Calculated properties

Task: estimate the HSE06 on r2SCAN geometries result for zirconium on an aluminum site at an I2-type (0001) stacking fault in aluminium nitride (P6$_{3}$mc) (in the q = +1 charge state) (remark: not checked against measurements).
Answer: dopant segregation energy at the site closest to the fault plane, taken from the side of the polar fault with the lower dopant energy, negative values meaning segregation is favored 0.379 eV and dopant segregation energy at the most favorable site near the fault, taken from the side of the polar fault with the lower dopant energy, negative values meaning segregation is favored 0.011 eV